Simulation summary

PbSnSSe (space group #59) was studied in DFT-PBEsol, where its softest optical mode frequency at q = 0 (negative if unstable) equals -100.2 1/cm.
Within PET-MAD-S 1.6 (machine-learned potential), trigonal Te (space group P3221) (remark: doubtful: it relaxed to a cell whose proportions differ from the given one's by over 8%) is found to have a softest optical mode frequency at q = 0 (negative if unstable) of 83.48 1/cm.
Within EAM (force field), Ag$_{5}$Pd$_{4}$ (space group #12) is found to have a softest optical mode frequency at q = 0 (negative if unstable) of 67.17 1/cm.
AlLaOSe$_{2}$ (space group #129) was studied in MACE-MPA-0 (machine-learned potential), where its softest optical mode frequency at q = 0 (negative if unstable) equals -182.5 1/cm.
Zr3TiHf2Ge4 (space group Amm2) was studied in PET-MAD-S 1.6 (machine-learned potential), where its softest optical mode frequency at q = 0 (negative if unstable) equals 84.37 1/cm.
Within DFT (r2SCAN), Al$_{5}$Cu$_{3}$NiCo (space group #99) is found to have a softest optical mode frequency at q = 0 (negative if unstable) of 92.67 1/cm.
Within PET-OMAD-S (machine-learned potential), Al$_{2}$Ga$_{5}$P$_{4}$Sb$_{3}$ (space group #160) is found to have a softest optical mode frequency at q = 0 (negative if unstable) of 30.22 1/cm.
Within GAM, IrKO$_{2}$ (space group #164) is found to have a softest optical mode frequency at q = 0 (negative if unstable) of 68.92 1/cm.
La2Cu2Au3 (space group C2/m) was studied in MACE-MPA-0 (machine-learned potential), where its softest optical mode frequency at q = 0 (negative if unstable) equals 45.01 1/cm.
Within PET-OMat-S (machine-learned potential), PdYGeSi (space group #63) is found to have a softest optical mode frequency at q = 0 (negative if unstable) of 47.43 1/cm.
Within N12, Cs2PbCl4 (space group C2/m) (remark: doubtful: it relaxed to a cell whose proportions differ from the given one's by over 8%) is found to have a softest optical mode frequency at q = 0 (negative if unstable) of 25.96 1/cm.
Within MACE-MPA-0 (machine-learned potential), TiSnO$_{3}$ (space group #38) is found to have a softest optical mode frequency at q = 0 (negative if unstable) of 24.58 1/cm.
Within PET-MAD-S 1.6 (machine-learned potential), GaV$_{2}$ (space group #63) is found to have a softest optical mode frequency at q = 0 (negative if unstable) of 160.0 1/cm.
Within SevenNet-0 (machine-learned potential), Y4PdO7 (space group C2/m) is found to have a softest optical mode frequency at q = 0 (negative if unstable) of -26.81 1/cm.
PtRbCsH$_{4}$ (space group #119) was studied in PET-OMat-S (machine-learned potential), where its softest optical mode frequency at q = 0 (negative if unstable) equals 56.91 1/cm.
Within PET-OMat-S (machine-learned potential), Cd$_{7}$Se$_{6}$Te (space group #12) is found to have a softest optical mode frequency at q = 0 (negative if unstable) of -40.29 1/cm.
Within SevenNet-0 (machine-learned potential), Ga$_{7}$Pt$_{2}$Sc (space group #139) is found to have a softest optical mode frequency at q = 0 (negative if unstable) of 41.55 1/cm.
Within PET-OMat-S (machine-learned potential), InGa2BSb4 (space group R3m) is found to have a softest optical mode frequency at q = 0 (negative if unstable) of 31.81 1/cm.
Within PET-OMAD-S (machine-learned potential), NiCa$_{4}$O$_{6}$ (space group #167) is found to have a softest optical mode frequency at q = 0 (negative if unstable) of 118.5 1/cm.
Within DFT-PBEsol, SrPdTl (space group P-62m) is found to have a softest optical mode frequency at q = 0 (negative if unstable) of 56.66 1/cm.
Within MACE-MPA-0 (machine-learned potential), LaCuGe (space group P-6m2) is found to have a softest optical mode frequency at q = 0 (negative if unstable) of 92.74 1/cm.
Within MACE-MPA-0 (machine-learned potential), Cu2MnSiS3Se (space group Cm) is found to have a softest optical mode frequency at q = 0 (negative if unstable) of 68.74 1/cm.
Within hybrid DFT (HSE06), La4NbAs2Te (space group P2/m) (remark: doubtful: the run may have ended in a false, metastable or unconverged electronic or spin state) is found to have a softest optical mode frequency at q = 0 (negative if unstable) of -88.15 1/cm.
Within DFT-PBEsol, Rh$_{2}$SiAs (space group #26) is found to have a softest optical mode frequency at q = 0 (negative if unstable) of 113.9 1/cm.